Q: What does r2SCAN+rVV10 give for a-Ge0.34S0.3Te0.23Sb0.13 (remark: a learned potential made the glass; this method failed its lab check; its conductivities tend to be low)?
A: The kAF (T = 100 K) is 0.159 W m⁻¹ K⁻¹, the kAF (T = 150 K) is 0.170 W m⁻¹ K⁻¹, the kAF (T = 200 K) is 0.175 W m⁻¹ K⁻¹, the kAF (T = 250 K) is 0.177 W m⁻¹ K⁻¹, the kAF (T = 400 K) is 0.180 W m⁻¹ K⁻¹ and the kAF (T = 500 K) is 0.181 W m⁻¹ K⁻¹.